Computed values

Compound	System	Theory	β [deg]	Volume per cation [Å³]
monoclinic P21/c Hf₀.₇₅Zr₀.₂₅O₂ doped with 6.25% Si on the cation sites	σ = 0, single SQS configuration, Hf₂₃Zr₇Si₂O₆₄	r2SCAN+rVV10	99.5	34.32
ZrO₂:Ba,W (3.12 and 3.12 cat%, respectively) in the monoclinic P21/c phase	σ = 0, single SQS configuration, Zr₃₀BaWO₆₄	r2SCAN+rVV10	98.7	35.23
vacancy-compensated Tm-doped HfO₂ (monoclinic, P21/c) with 6.25% Tm on cation sites and 1.56% vacancies on O sites	σ = 0, single SQS configuration, Hf₃₀Tm₂O₆₃	r2SCAN+rVV10	99.2	34.55